At the transition-state theory on rev-vdW-DF2//r2SCAN+rVV10 (no better than guessing on published processes) level, the initial uptake of tricarbonyl(2,3-dimethylbutadiene)ruthenium after the inhibitor trimethoxy(propyl)silane (100 Pa; a full layer wherever it stays) on adsorbate-free Ru(0001) against non-crystalline Si3N4 with 4.3 NH2 and 4.3 NH per square nanometre (precursor at 10 Pa) (remark: this method missed its lab check on sticking probabilities; first steps on ideal surfaces, not a film's selectivity; one patch of a glass that a learned potential made; the slab has a lower form; this approach missed its lab check on selectivity; uptake on Ru(0001) may be too high) shows a log10 of the ratio of the uptake rate on Ru(0001) to that on Si3N4 at 150 °C of -3.1, a log10 of the ratio of the uptake rate on Ru(0001) to that on Si3N4 at 250 °C of -3.0 and a log10 of the ratio of the uptake rate on Ru(0001) to that on Si3N4 at 350 °C of -2.9.